{"compound": "ScCu2Si2", "space_group": "I4/mmm, tetragonal", "method": "r2SCAN", "mass density [g/cc]": 5.23, "formation energy with respect to competing phases [meV per atom]": -37, "E_coh per atom [eV atom⁻¹]": 4.76, "density of states at the Fermi energy [per eV per atom]": 0.20}
{"compound": "Zr6FeIn2", "space_group": "P-62m, hexagonal", "method": "BEEF-vdW", "mass density [g/cc]": 7.06, "density of states at the Fermi energy [per eV per atom]": 1.44}
{"compound": "BaGa2GeTe6", "space_group": "P1, triclinic", "method": "r2SCAN", "mass density [g/cc]": 5.30, "E_coh per atom [eV atom⁻¹]": 3.17}
{"compound": "CsK2P", "space_group": "P63mc, hexagonal", "method": "r2SCAN", "mass density [g/cc]": 2.60, "formation energy with respect to competing phases [meV per atom]": 20, "E_coh per atom [eV atom⁻¹]": 1.76}
{"compound": "μ-Nb7Co6", "method": "PBE", "mass density [g/cc]": 8.94, "formation energy with respect to competing phases [meV per atom]": -13, "E_coh per atom [eV atom⁻¹]": 6.28, "density of states at the Fermi energy [per eV per atom]": 1.07}
{"compound": "Nd2CoNiGa2", "space_group": "Pmc21, orthorhombic", "method": "PBE", "mass density [g/cc]": 7.87, "formation energy with respect to competing phases [meV per atom]": -1, "density of states at the Fermi energy [per eV per atom]": 0.74}
{"compound": "CoGeO3", "space_group": "R-3, rhombohedral", "method": "r2SCAN+U", "mass density [g/cc]": 6.03, "formation energy with respect to competing phases [meV per atom]": 4}
{"compound": "BaHgGeSe4", "space_group": "Ama2, orthorhombic", "method": "PBE", "mass density [g/cc]": 5.47, "formation energy with respect to competing phases [meV per atom]": -18, "E_coh per atom [eV atom⁻¹]": 3.15, "expt.": "density 5.812 g/cm³ (orthorhombic, 153 K, calculated from lattice parameters, X-ray)"}
{"compound": "Ca5Pd3Sb2", "space_group": "R-3m, rhombohedral", "method": "r2SCAN+rVV10", "mass density [g/cc]": 5.34, "formation energy with respect to competing phases [meV per atom]": 146, "E_coh per atom [eV atom⁻¹]": 3.81, "density of states at the Fermi energy [per eV per atom]": 0.34}
{"compound": "NiMn2O4", "space_group": "Fdd2, orthorhombic", "method": "r2SCAN+U", "mass density [g/cc]": 5.13, "formation energy with respect to competing phases [meV per atom]": 68}
{"compound": "Na3Cr4O8", "space_group": "R-3m, rhombohedral", "method": "r2SCAN", "mass density [g/cc]": 4.33, "formation energy with respect to competing phases [meV per atom]": 73, "E_coh per atom [eV atom⁻¹]": 4.87, "density of states at the Fermi energy [per eV per atom]": 0.36}
{"compound": "V2Pt", "space_group": "Fm-3m", "method": "PBE", "mass density [g/cc]": 9.32, "formation energy with respect to competing phases [meV per atom]": 676, "E_coh per atom [eV atom⁻¹]": 5.24, "density of states at the Fermi energy [per eV per atom]": 1.55}